Simulation summary

AlN(0001), with three F for every four top Al atoms, etch step *AlF + HF(g) → *AlF-F + H (on 1 N) (HF splitting its H-F bond), N–Al = 1.91/1.91/1.91/1.91 Å for one N of the site before the step, 1.00 nm² supercell; HSE06-D3(BJ)//r²SCAN+rVV10 (remark: not checked against measurements; a higher saddle may lie on the way; the polar slab has an unscreened field; the saddle covers only a later part of the step); E_act (adsorbed reactants → TS): 1.29 eV; E(TS) − E(separated reactants): -0.10 eV
hydroxylated (101) surface of α-cristobalite SiO2, 4.9 OH nm⁻², all single silanols, reaction O-BCl2* + H2O → O-BCl(OH)* + HCl (co-reactant's ligand exchange; following O-H* + BCl3 → O-BCl2* + HCl; the grafted B is bonded to one O of the surface), lateral cell area of 1.63 nm²; r²SCAN+rVV10 (remark: this method missed its lab check on barriers); barrier height referenced to the adsorbed state: 0.40 eV; apparent activation energy (TS relative to the separated reactants): -0.56 eV; Eb,rev referenced to the adsorbed products: 0.37 eV; overall energy barrier including desorption (largest rise from any state to a later one): 0.46 eV
β-Si3N4(0001) with 6.0 × 10¹⁴ OH/cm² and 6.0 × 10¹⁴ NH/cm², etch step (*N)2SiF2 + H2O(g) → (*N)SiF2(OH) + *NH (H2O breaking the Si-N back bond; once the site has reacted with 1 HF; the site also has a dative bond to *NH2), 1.50 nm² slab model; rev-vdW-DF2//r²SCAN+rVV10 (remark: r2SCAN+rVV10 missed its lab check on barriers; the surface is metastable, as it has a lower form); E_act (adsorbed reactants → TS): 1.04 eV; E(TS) − E(separated reactants): 0.25 eV; energy barrier for the reverse reaction, starting from an intermediate: 0.29 eV
H-terminated Si(110) (one H per surface Si atom), etch step (*Si)(*SiH)2SiCl + HCl(g) → (*SiH)2SiCl2 + *SiH (HCl breaking the Si-Si back bond), 1.25 nm² slab model; HSE06-D3(BJ)//r²SCAN+rVV10 with a CCSD(T) cluster correction (remark: r2SCAN+rVV10 missed its lab check on barriers); E_act (adsorbed reactants → TS): 2.52 eV; E(TS) − E(separated reactants): 2.35 eV; activation energy of the reverse reaction: 2.73 eV
Si0.5Ge0.5(100)(2×1) with two F per dimer (one on each atom), etch step (*Ge)(*GeF)(*Si)SiF + HF(g) → (*Ge)(*GeF)SiF2 + *SiH (HF breaking the Si-Si back bond), Si site with initial bond lengths Si–F 1.59 Å, Si–Si 2.35 Å, Si–Ge 2.39 and 2.47 Å, cleavage of the 2.35 Å bond, 1.22 nm² surface cell; RPBE//r²SCAN+rVV10 (remark: r2SCAN+rVV10 missed its lab check on barriers; one random arrangement of the alloy); E_act (adsorbed reactants → TS): 1.61 eV; E(TS) − E(separated reactants): 1.49 eV; activation energy of the reverse reaction: 1.89 eV
clean Mo(110), reaction Ru(dmbd)(CO)3 → Ru(dmbd)(CO)2* + CO* (Ru(dmbd)(CO)3 = tricarbonyl(2,3-dimethylbutadiene)ruthenium), slab cell with a surface area of 1.12 nm²; r²SCAN+rVV10 (remark: this method missed its lab check on barriers; a lower path may exist); surface reaction barrier starting from the adsorbed state: 0.38 eV; apparent barrier (transition state vs. separated reactants): -5.22 eV
(2×1) Ge(100) with Cl on every dimer atom, one each, etch step (*Ge)2GeCl2 + Cl2(g) → (*Ge)GeCl3 + *GeCl (Cl2 breaking the Ge-Ge back bond; once the site has reacted with 1 Cl2), A = 1.28 nm² per surface cell; HSE06-D3(BJ)//r²SCAN+rVV10 with a ωB97M-V cluster correction (remark: r2SCAN+rVV10 missed its lab check on barriers; a lower path may exist; includes the strain of a crowded layer); E(TS) − E(adsorbed state): 0.85 eV; energy of the transition state relative to the isolated reactants: 0.62 eV; Ea,rev: 2.80 eV; effective activation energy Ea,eff (largest uphill climb from any state to a later one): 0.85 eV
clean Ru(0001), reaction triazole → C2H2N3* + H* (by C-H scission; triazole = 1,2,4-triazole), slab cell with a surface area of 1.01 nm²; optB88-vdW//r²SCAN+rVV10 (remark: r2SCAN+rVV10 missed its lab check on barriers); surface reaction barrier starting from the adsorbed state: 0.15 eV; apparent barrier (transition state vs. separated reactants): -1.02 eV
F-covered TiN(111) with all sites of the next N plane occupied by F, reaction Ru(tmm)(CO)3 → Ru(tmm)(CO)2* + CO (Ru(tmm)(CO)3 = tricarbonyl(trimethylenemethane)ruthenium), slab cell with a surface area of 0.93 nm²; r²SCAN+rVV10 (remark: this method missed its lab check on barriers; a higher saddle may lie on the way); surface reaction barrier starting from the adsorbed state: 1.92 eV; apparent barrier (transition state vs. separated reactants): 1.49 eV
amorphous HfO2 with 6.7 OH per nm², reaction benzaldehyde → benzaldehyde* (bound by its C and its O), 1.19 nm² cell; ωB97M-V//r²SCAN+rVV10 (remark: r2SCAN+rVV10 missed its lab check on barriers; one patch of a glass that a learned potential made); surface reaction barrier starting from the adsorbed state: 0.66 eV; apparent barrier (transition state vs. separated reactants): -0.82 eV
amorphous Al2O3 with 7.2 OH per nm², reaction GeCl4 → GeCl3* + Cl*, 1.11 nm² cell; ωB97M-V//r²SCAN+rVV10 (remark: r2SCAN+rVV10 missed its lab check on barriers; a lower path may exist; includes a surface proton's move; one patch of a glass that a learned potential made; the saddle may be that of another motion; the slab has a lower form); surface reaction barrier starting from the adsorbed state: 0.93 eV
amorphous InGaZnO4 with 6.9 OH/nm², reaction O-H* + Ru(tmm)(CO)3 → O-Ru(CO)3(tmm·H)* (Ru(tmm)(CO)3 = tricarbonyl(trimethylenemethane)ruthenium), slab cell with a surface area of 1.16 nm²; ωB97M-V//r²SCAN+rVV10 (remark: r2SCAN+rVV10 missed its lab check on barriers; a lower path may exist; one patch of a glass that a learned potential made; the saddle may be that of another motion; the slab has a lower form); surface reaction barrier starting from the adsorbed state: 1.34 eV; apparent barrier (transition state vs. separated reactants): 0.54 eV